| crystal | method | result |
|---|---|---|
| SrY2O4 (001) (Pnma) covered by PbTiO3 (110) (Pm-3m) | r2SCAN+rVV10 with HSE06 band edges | E_v(PbTiO3) - E_v(SrY2O4) 1.00 eV; E_c(PbTiO3) - E_c(SrY2O4) -1.59 eV |
| Fdd2 PtF4(100) on Fd-3m Si(110), fit 3 | r2SCAN+rVV10 | ideal work of separation 4.59 J/m²; shortest interatomic distance across the interface 1.58 Å; interfacial dipole energy 5.79 eV |